- (001)Si/SiO<sub>2</sub> structure, Si atom (bonded to 1 F at 1.61 Å and 3 Si at 2.33 to 2.43 Å; bonded to the added F; 0.8 Å into the Si from the interface) at a Si dangling bond (backed by three Si) with added F (charge 0; at the interface) in a stack: r2SCAN ΔSCF on HSE06 geometries (remark: atoms' shifts narrowly missed their lab check; one small model of the interface; the frozen core made Si's shifts 12% too large in test molecules) Si 2p core-level shift relative to the same atom in the defect-free structure 1.00 eV